Simulation summary

SiH(a) → H(a) + Si(a) on the NiSi2(111) surface terminated by Si
functional: rev-vdW-DF2
remark: this method missed its lab check; no saddle, and the path may rise further
proposed-path barrier height above the adsorbed initial state: 0.14 eV

the reaction SiBr2I2* → SiBrI2* + Br* on Si-terminated Mo3Si(110)
functional: r²SCAN+rVV10//rev-vdW-DF2
remark: the same calculation in rev-vdW-DF2 missed its lab check; no saddle, and the path may rise further
proposed-path barrier height above the adsorbed initial state: 0.25 eV
Ea,app along the proposed path (gas-phase reactant as reference): -1.98 eV

reaction Al(CH3)2(Cp)* → Al(CH3)(Cp)* + CH3* on Al/Co-terminated CoAl(110)
functional: optB88-vdW//rev-vdW-DF2
remark: the same calculation in rev-vdW-DF2 missed its lab check; no saddle, as the path falls straight to the products; the top lies below the separated reactants or products
proposed-path barrier height above the adsorbed initial state: -0.21 eV
Ea,app along the proposed path (gas-phase reactant as reference): -1.77 eV

SiFN(CH3)2* dissociation to N(CH3)2* and SiF* on the silicon-terminated hexagonal MoSi2(10-11) surface
functional: r²SCAN+rVV10//rev-vdW-DF2
remark: the same calculation in rev-vdW-DF2 missed its lab check; no saddle was found on the path
proposed-path barrier height above the adsorbed initial state: 0.55 eV

the reaction O3* → O2* + O* on Ru(0001) precovered with 9.8 O per nm², 1.02 nm² cell
functional: r²SCAN+rVV10//rev-vdW-DF2
remark: the same calculation in rev-vdW-DF2 missed its lab check on clean surfaces' barriers; an adsorbed state may be short-lived; it may split as it lands; no saddle was found on the path
proposed-path barrier height above the adsorbed initial state: 0.00 eV

RhF2(a) → RhF(a) + F(a) on the Rh(111) facet
functional: optB88-vdW//rev-vdW-DF2
remark: the same calculation in rev-vdW-DF2 missed its lab check; no saddle, as the path falls straight to the products
proposed-path barrier height above the adsorbed initial state: 0.46 eV

the reaction Ti(N(CH3)2)2(NH)Cl* → Ti(N(CH3)2)2(HCl)N* on N/Ti-terminated TiN(100)
functional: r²SCAN+rVV10//rev-vdW-DF2
remark: the same calculation in rev-vdW-DF2 missed its lab check; probably too high; no saddle, and the path may rise further; the top lies below the separated reactants or products
proposed-path barrier height above the adsorbed initial state: 2.72 eV

decomposition of adsorbed Mo(C2H5)Br3 to adsorbed MoBr3 and adsorbed C2H5 on the Mo(110) surface
functional: RPBE//rev-vdW-DF2
remark: a lower path, on which other bonds change too, may exist; no saddle was found on the path; a reactant or product has no intact minimum; further bonds break past the saddle
proposed-path barrier height above the adsorbed initial state: 0.56 eV

reaction AlH(N(CH3)2)* → Al(N(CH3)2)* + H* on Al-terminated γ-TiAl(110)
functional: r²SCAN+rVV10//rev-vdW-DF2
remark: the same calculation in rev-vdW-DF2 missed its lab check; no saddle, as the path falls straight to the products; the slab's lower magnetic state isn't used
proposed-path barrier height above the adsorbed initial state: 0.30 eV

Ta(HBr)NBr2* decomposition to TaNBr2* and HBr* over the N-terminated (10-11) facet of epsilon-TaN
functional: optB88-vdW//rev-vdW-DF2
remark: the same calculation in rev-vdW-DF2 missed its lab check; no saddle, as the path falls straight to the products
proposed-path barrier height above the adsorbed initial state: 0.00 eV

reaction Ni(iPr-amd)2* → Ni(iPr-amd)* + iPr-amd* on Al/Ni-terminated NiAl(110) precovered with 0.6 iPr-amd per nm², 1.64 nm² cell, iPr-amd: N,N'-diisopropylacetamidinate
functional: RPBE//rev-vdW-DF2
remark: the barrier may be far too high, as the top wasn't joined to the reactant; no saddle, as the path falls straight to the products; the reactant is unbound in this method, so this means little
proposed-path barrier height above the adsorbed initial state: 2.32 eV

TiBr3* → TiBr2* + Br* on the Al-terminated Al3Ti(110) surface
functional: r²SCAN+rVV10//rev-vdW-DF2
remark: the same calculation in rev-vdW-DF2 missed its lab check; may include the slab's own magnetism; the program warned about an electronic state; no saddle was found on the path
proposed-path barrier height above the adsorbed initial state: 0.26 eV

dissociation of Ir(cyclo[CCHCHCHCH])(COD)* into Ir(COD)* and cyclo[CCHCHCHCH]* on the Ir(211) surface, cod: 1,5-cyclooctadiene
functional: r²SCAN+rVV10//rev-vdW-DF2
remark: the same calculation in rev-vdW-DF2 missed its lab check; no saddle, and the path may rise further
proposed-path barrier height above the adsorbed initial state: 0.48 eV

reaction Co(CH2CHCH2)* → Co* + CH2CHCH2* on Co/Si-terminated CoSi(100) precovered with 8.5 SiCl per nm², 1.17 nm² cell
functional: rev-vdW-DF2
remark: this method missed its lab check on clean surfaces' barriers; the search may have missed a lower arrangement of the layer; a lower path may have been missed; no saddle, and the path may rise further
proposed-path barrier height above the adsorbed initial state: 0.61 eV

the reaction RhCl2* → RhCl* + Cl* on Si-terminated MnP-type RhSi(011) (axes b < a < c)
functional: rev-vdW-DF2
remark: this method missed its lab check; no saddle was found on the path; the top lies below the separated reactants or products
proposed-path barrier height above the adsorbed initial state: -0.03 eV

SiI2N(C(CH3)(NCH3))(CH3)(a) fragmentation to SiIN(C(CH3)(NCH3))(CH3)(a) + I(a) on (011)-oriented IrSi with a terminating layer of Si (axes chosen so that b < a < c)
functional: r²SCAN+rVV10//rev-vdW-DF2
remark: the same calculation in rev-vdW-DF2 missed its lab check; no saddle, as the path falls straight to the products
proposed-path barrier height above the adsorbed initial state: 0.07 eV

iodine loss from adsorbed SiFI (SiFI* → SiF* + I*) on the Si/Ti-terminated C54-TiSi2(131) slab with bulk axes a < b < c
functional: RPBE//rev-vdW-DF2
remark: no saddle was found on the path
proposed-path barrier height above the adsorbed initial state: 0.07 eV

the reaction AlH3(N(CH3)3)* → AlH3* + N(CH3)3* on Al-terminated θ-CuAl2(001) precovered with 8.2 Cl per nm², 1.46 nm² cell
functional: rev-vdW-DF2
remark: this method missed its lab check on clean surfaces' barriers; the surface itself rearranges; no saddle, and the path may rise further
proposed-path barrier height above the adsorbed initial state: 1.43 eV

the reaction TaCp(CO)4* → TaCp(CO)3* + CO* on Si-terminated TaSi2(10-12)
functional: rev-vdW-DF2
remark: this method missed its lab check; the surface itself rearranges; no saddle, and the path may rise further
proposed-path barrier height above the adsorbed initial state: 0.21 eV

fragmentation of adsorbed Al(C2H5)2(CH3O) into Al(C2H5)(CH3O) and C2H5 adspecies on Al-terminated Al3Ta(110)
functional: RPBE//rev-vdW-DF2
remark: an earlier saddle may be higher; no saddle, and the path may rise further; the top lies below the separated reactants or products
proposed-path barrier height above the adsorbed initial state: -0.10 eV
Ea,app along the proposed path (gas-phase reactant as reference): -0.94 eV

Al(CH3CH(CH2)CH3)Cl2* → Al(CH3CH(CH2)CH3)Cl* + Cl* on the Al/Rh-terminated RhAl(110) surface
functional: rev-vdW-DF2
remark: this method missed its lab check; no saddle was found on the path
proposed-path barrier height above the adsorbed initial state: 0.09 eV
Ea,app along the proposed path (gas-phase reactant as reference): -1.96 eV

the reaction RuO2* → RuO* + O* on Al-terminated RuAl(100) precovered with 20.5 O per nm², 1.07 nm² cell
functional: rev-vdW-DF2
remark: this method missed its lab check on clean surfaces' barriers; the surface itself rearranges; the layer rearranges into a higher form than its reference, and a lower one may exist; an adsorbed state may be short-lived; the layer has a lower arrangement that the search missed; may include a further rebuilding of the surface; no saddle, and the path may rise further
proposed-path barrier height above the adsorbed initial state: 2.23 eV
height of the proposed path's energy maximum above the individually adsorbed products: 5.98 eV

Mo(NH3)(CO)2_ads → Mo(NH3)(CO)_ads + CO_ads on Mo2N(001) (β phase, Mo/N surface termination)
functional: r²SCAN+rVV10//rev-vdW-DF2
remark: the same calculation in rev-vdW-DF2 missed its lab check; the surface itself rearranges; no saddle, as the path falls straight to the products
proposed-path barrier height above the adsorbed initial state: 0.98 eV

reaction NiF* → Ni* + F* on the Ni/Si-terminated NiSi(111) surface
functional: optB88-vdW//rev-vdW-DF2
remark: the same calculation in rev-vdW-DF2 missed its lab check; a bond is so stretched that an adsorbate may be little more than its pieces; no saddle was found on the path
proposed-path barrier height above the adsorbed initial state: 0.00 eV

SiI2OH(a) → SiI2(a) + OH(a) at the Si-terminated WSi2(112) surface, tetragonal polymorph
functional: RPBE//rev-vdW-DF2
remark: no saddle, as the path falls straight to the products
proposed-path barrier height above the adsorbed initial state: 0.08 eV

bond-breaking step that turns adsorbed PF3 into adsorbed PF2 plus fluorine adatom on Al/Ir-terminated IrAl(110)
functional: RPBE//rev-vdW-DF2
remark: no saddle, as the path falls straight to the products
proposed-path barrier height above the adsorbed initial state: 0.49 eV
Ea,app along the proposed path (gas-phase reactant as reference): -0.94 eV

the reaction Zn(C2H5)(acac)* → Zn(acac)* + C2H5* on Ni(111), acac: acetylacetonate
functional: rev-vdW-DF2
remark: this method missed its lab check; no saddle, as the path falls straight to the products
proposed-path barrier height above the adsorbed initial state: 0.38 eV
Ea,app along the proposed path (gas-phase reactant as reference): -1.58 eV